First-principles data

KRb3Pd2H4 (potassium rubidium palladium hydride) in No. 38, uniaxially strained by -2.4% along [010] / HSE06 / calculated band gap 1.5 eV
Ti6Al2InN3 in C2/m / SG4 / average volume per atom 13 Å³ per atom
Cu2TiP2 in P-3m1 / TPSS / DOS near E_F (about ±0.2 eV) 0.208 states/eV per atom
KAlSbH in R3m, +1% biaxial strain in the (0001) plane / vdW-DF3-opt1 / mean in-plane stress σ_∥ (positive = tensile) 0.841 GPa